Crystal; Space group; Case; Theory; Remark; Result
PbSr; Cmcm; crystal structure from r2SCAN, cell edges c, a, b in order of increasing length; PBEsol + Boltzmann transport with a constant mean free path; "the same calculation in r2SCAN missed its lab check; a component's sign depends on the scattering that is assumed; so anisotropic that a polycrystal's value can lie far from the mean"; "initial slope dρ_H/dB of the ordinary Hall resistivity for B ∥ a at 295 K (negative if electron-like) -20.4 ×10⁻¹⁰ m³/C; ordinary RH at 295 K (H ∥ b, low-field limit, negative if electron-like) 1.33 ×10⁻¹⁰ m³/C; normal Hall coefficient at 295 K in a weak magnetic field parallel to c (negative for n-type conduction) -5.66 ×10⁻¹⁰ m³/C; ordinary Hall coefficient R0 in the weak-field limit at 295 K, averaged over directions (negative for electron-like carriers) -8.25 ×10⁻¹⁰ m³/C"
near-interface O vacancy in SiO2/4H-SiC(1-100); -; interface 2, depth 0.3 Å into a-SiO2, 2 silicon neighbors; TASK; "one site in one model; the same calculation in HSE06 missed its lab check"; U_eff (q = +1) -0.08 eV
EtOH adsorbed on α-cristobalite SiO2(101) with 2.4 OSiMe3 and 2.4 OH per nm²; -; molecular adsorption, coverage 0.61 nm⁻²; HSE06-D3//r²SCAN+rVV10; "not checked against measurements; one of several forms of this termination"; binding energy to the surface (negative if bound) -0.77 eV
gas-phase dissociative ionization e⁻ + Mo(EtCp)(CO) → Mo(EtCp) + CO⁺ + 2 e⁻; -; -; r²SCAN-D4//ωB97X-D3(BJ); not checked against measurements; Eth (thermochemical, 0 K) 16.31 eV
gaseous Zn(NH2)2; -; name: diamidozinc; PBE0-D3(BJ)//ωB97X-D3(BJ); "not checked against measurements; the ion is at best metastable"; "adiabatic electron affinity (AEA) -0.19 eV; E(neutral) − E(anion) at the anion's equilibrium geometry 0.50 eV"
the gas-phase reaction V(NH2)4 → V(NH2)3 + NH2; -; -; ωB97M-V//PBE0-D3(BJ); not checked against measurements; "reaction enthalpy for bond cleavage at 298 K 310.4 kJ mol⁻¹; free energy change ΔG for the reaction at 298 K, 1 bar 255 kJ mol⁻¹; free energy change ΔG for the reaction at 500 K, 1 bar 218 kJ mol⁻¹; free energy change ΔG for the reaction at 700 K, 1 bar 182 kJ mol⁻¹"
fluorinated wz-ZnO(0001) (initially 5.6 μ-F/nm²) with 5.5 O/nm² replaced at 2 F per O; -; removal of one surface atom as ZnF2(g), 1.08 nm^2 surface supercell; RPBE//r²SCAN+rVV10; "not checked against measurements; an upper bound; the polar slab has an unscreened field"; removal energy at the easiest site found, with any ligands taken from the surface 2.07 eV
gaseous IrO2I2; -; name: diiododioxoiridium; PBE0-D3(BJ)//ωB97X-D3(BJ); "not checked against measurements; the double hybrid and the other functionals disagree"; vertical ionization energy 9.02 eV
gadolinium–scandium co-doped tetragonal Hf0.5Zr0.5O2 (P42/nmc), on 6.25% and 6.25% of cation sites respectively, with 3.12% of O sites vacant as compensation; -; σ = 0, single SQS configuration, Hf14Zr14Gd2Sc2O62; DFT (LDA); not checked against measurements; mean optical dielectric constant 5.29
gas-phase silylation reaction Nb(CH3O)5 + SiH4 → Nb(CH3O)4(SiH3) + CH3OH; -; -; PBE0-D3(BJ)//ωB97X-D3(BJ); not checked against measurements; ΔH_rxn at 298 K 100.9 kJ mol⁻¹
reduced-density amorphous InGaZnO4 (ρ = 5.53 g cm⁻³); -; "O atom (bonded to 1 In and 2 Ga; 3.86 Å from the defect) at interstitial H (charge +1; as a hydroxyl; nearest metals Ga at 2.3 Å, Ga at 2.3 Å, Zn at 2.5 Å, In at 2.9 Å and In at 3.0 Å)"; LAK on r²SCAN geometries; "such values missed their lab check; a learned potential made the glass; includes a lasting rearrangement of the glass"; ¹⁷O NMR quadrupolar coupling parameter C_Q 4.58 MHz
reaction Al(N(CH3)3)* → Al* + N(CH3)3* on Al-terminated γ-TiAl(110); -; -; harmonic transition-state theory on optB88-vdW//rev-vdW-DF2; the same calculation in rev-vdW-DF2 missed its lab check on barriers; "log10(kf/s⁻¹) at 200 °C 4.9; log10(kf/s⁻¹) at 300 °C 6.4; log10(kf/s⁻¹) at 400 °C 7.5; 300 °C reverse rate constant per site at unit coverages, log10(k/s⁻¹) 8.2"
clean Ge(001)-2×1; -; reaction Ge2H6(g) → Ge2H5* + H* (dissociative adsorption) at the two atoms of one dimer (bare Ge and bare Ge), 2.56 nm² cell; rev-vdW-DF2//r²SCAN+rVV10; not checked against measurements; "energy of adsorption before reaction, with negative values for bound states -0.51 eV; reaction energy relative to the separated reactants -1.59 eV"
gaseous Ni(dmap)2; -; name: bis(1-dimethylamino-2-propoxo)nickel; ωB97M-V//ωB97X-D3(BJ); -; "Ni 3d character of the orbital vacated on vertical ionization 73 %; O 2p character of the orbital vacated on vertical ionization 23 %; r.m.s. radius of the orbital that loses an electron on vertical ionisation 1.3 Å"
amorphous In-Ga-Zn oxide (In:Ga:Zn = 2:1:1); -; "O atom (bonded to 3 In and 1 Ga; 2.45 Å from the defect) at an O vacancy (charge 0; the missing O was bonded to 3 In; nearest metals In at 1.7 Å, In at 1.9 Å, In at 2.3 Å, In at 3.1 Å and Ga at 3.3 Å)"; DFT-r2SCAN; "such values missed their lab check; a learned potential made the glass"; "¹⁷O NMR quadrupolar coupling parameter C_Q 2.38 MHz; electric field gradient asymmetry parameter 0.64"
the gas-phase reaction GaH2(tBu) → GaH3 + Me2C=CH2; -; -; ωB97M-V//PBE0-D3(BJ); not checked against measurements; "enthalpy of reaction at 298 K 80.4 kJ mol⁻¹; free energy change ΔG for the reaction at 298 K, 1 bar 42 kJ mol⁻¹; free energy change ΔG for the reaction at 500 K, 1 bar 14 kJ mol⁻¹; free energy change ΔG for the reaction at 700 K, 1 bar -12 kJ mol⁻¹"
the reaction Al(N(CH3)2)2(acac)* → Al(N(CH3)2)2* + acac* on Al/Sc-terminated Al3Sc(111); -; acac: acetylacetonate; r²SCAN+rVV10//rev-vdW-DF2; this method puts whole depositions too far uphill; reaction energy for separately adsorbed reactants and products 0.10 eV
the reaction Ru(dmpd)2* → Ru(dmpd)* + dmpd* on Ru(10-11); -; dmpd: 2,4-dimethylpentadienyl; optB88-vdW//rev-vdW-DF2; this method puts whole depositions too far uphill; reaction energy for separately adsorbed reactants and products -4.20 eV
fluorinated m-HfO2(-111) with 18.3 F/nm²; -; reaction Hf* + F* + CH3OH(g) → Hf(OCH3)* + HF(g) at a top Hf atom (originally bonded to already come out onto the surface, 6.3 Å from its site, and has 6 F), after surface restructuring, in a cell of 1.31 nm²; HSE06-D3(BJ)//r²SCAN+rVV10; "not checked against measurements; includes a rearrangement of the surface; the surface has many rebuilt forms, and lower ones may exist; the surface is metastable, as it has a lower form"; ligand-uptake reaction energy 0.07 eV
polar orthorhombic ZrO2 (space group 29) with cation-site Mg at 3.12% and compensating O vacancies on 1.56% of the O sublattice; -; polar-phase (001) in-plane lattice, ε∥ = +2%, this phase in its lowest-energy epitaxial orientation, single quasirandom Zr31MgO63 supercell; r²SCAN+rVV10; not checked against measurements; film energy relative to the polar orthorhombic phase (Pca2_1) film -13.5 meV per formula unit
B-decorated Σ7(321)/[-111] STGB in fcc-Ir; -; interstitial, 1.21 solute atoms/nm²; PBEsol + Landauer transport; "the same calculation in r2SCAN missed its lab check on pure metals' clean boundaries; may not be converged"; "RA_doped − RA_clean -0.048 fΩ m²; Sharvin-corrected specific resistance 0.675 fΩ m²; average probability of electron reflection 57.7 %; G/A (Landauer) 0.8544 ×10¹⁵ S/m²"
amorphous In-Zn-O with In:Zn = 1:3; -; "O atom (neighbours Zn at 1.86 Å (which has 4 O), Zn at 1.90 Å (4 O), Zn at 1.92 Å (4 O); 3.65 Å from the defect) at interstitial H (charge -1; as H on metal; nearest metals Zn at 1.7 Å, Zn at 1.7 Å, Zn at 2.5 Å, Zn at 2.7 Å and Zn at 2.8 Å)"; LAK on r²SCAN geometries; "such values missed their lab check; a learned potential made the glass; usually not the lowest form at this charge"; "¹⁷O NMR quadrupolar coupling parameter C_Q 4.56 MHz; electric field gradient asymmetry parameter 0.24"
reaction SO2Cl2(g) → SO2Cl(g) + Cl(g); -; -; B2GP-PLYP-D3(BJ)//ωB97X-D3(BJ); not checked against measurements; 0 K bond dissociation energy 2.44 eV
gas-phase dissociative ionization e⁻ + MoO2(acac)2 → MoO(acac)2⁺ + O + 2 e⁻; -; acac: acetylacetonato; PBE0-D3(BJ)//ωB97X-D3(BJ); not checked against measurements; Eth (thermochemical, 0 K) 10.59 eV
breakup of free FeCl2(CO)4⁺ into the CO⁺ fragment ion and its neutral partner FeCl2(CO)3; -; -; ωB97M-V//ωB97X-D3(BJ); "not checked against measurements; a ground state's spin is unsure"; ΔE_diss(0 K) 5.73 eV
single H substituting for one O in amorphous In–Zn oxide of composition In:Zn = 2:1; -; avg. over sites; HISS + transition-state theory with r²SCAN prefactors; "a learned potential made the glass; not checked against measurements; in r2SCAN it would probably ionise first at some sites"; "lg(k/s⁻¹) at 100 °C of the lowest-barrier reaction turning metal-bound H into hydroxyl, q = +1 -4.5; lg(k/s⁻¹) at 250 °C of the lowest-barrier reaction turning metal-bound H into hydroxyl, q = +1 0.5; lg(k/s⁻¹) at 400 °C of the lowest-barrier reaction turning metal-bound H into hydroxyl, q = +1 3.3"
calcium and molybdenum co-doped ZrO2, monoclinic P21/c polymorph, 3.12% and 3.12% of cation sites respectively; -; σ = 0, single SQS configuration, Zr30CaMoO64; DFT-PBEsol; not checked against measurements; mean optical dielectric constant 5.42
near-interfacial V_O in an amorphous HfO2/InGa3Zn2O8 bilayer, both layers amorphous; -; 5.5 Å into the amorphous HfO2 from interface 2, total charge 0, reaction: the O vacancy + H2 → 2 H on its cations; DFT-r2SCAN; "one path at one site in one model; the start was held apart, and is no minimum; the H2 is bound to the site; may include a change elsewhere in the stack; more than one step, with one saddle converged; a lower spin state wasn't relaxed; not checked against measurements"; forward barrier height 0.22 eV
bare Cu(111) slab; -; "reaction Hf(NEtMe)4 → C12H31HfN4* + H* (by C-H scission; Hf(NEtMe)4 = tetrakis(ethylmethylamido)hafnium) at a full inhibitor layer of acetylacetone (enol) (bound by Hacac → C5H7O2* + ½ H2; 2.7 per nm²), simulation cell cross-section 1.48 nm²"; r²SCAN+rVV10; "not checked against measurements; the inhibitors move aside, over an unknown barrier"; "ETS − E(separated reactants) 0.58 eV; ETS − EIS, with the adsorbed state as initial state (IS) 1.75 eV; transition-state destabilization by the inhibitor (positive if raised), inhibited minus uninhibited surface at their respective best sites 1.90 eV"
the gas-phase dissociative ionization e⁻ + GaMe(dmae) → Ga(dmae)⁺ + CH3 + 2 e⁻; -; dmae: 2-dimethylaminoethoxo; r²SCAN-D4//ωB97X-D3(BJ); not checked against measurements; Eth (thermochemical, 0 K) 8.45 eV
the aqueous cleavage of the Al-O bond of Al(OH)2(H2O)-OAl(OH)2(H2O) (a cluster model of Al2O3) by H3PO4; -; 3 further explicit waters, etchant at 1 mol/L, an alternative to the lowest path found, a path on which the metal first binds the new group; LC-ωPBE-D3(BJ)/SMD//B3LYP-D4; "this method missed its lab check; the metal has fewer neighbors than in many solids, so may react far more easily than its film; the metal may hold too few waters; ωB97M-V's barriers on metals are below measured ones; forms with a further bridge, which can be much lower, were left out"; Gibbs free energy barrier at 25 °C (largest rise from the reactants or any preceding minimum) 50.8 kJ mol⁻¹
Si0.5Ge0.5(001)-(2×1) at the Si in-plane lattice parameter (ε = −2.0%), otherwise clean; -; reaction Cl* + H* → HCl(g) (recombinative desorption) at the two atoms of one dimer (Si-Cl and Si-H), periodic surface cell, 2.36 nm²; rev-vdW-DF2//r²SCAN+rVV10; "not checked against measurements; one random arrangement of the alloy"; E_rxn to fully separated products 2.52 eV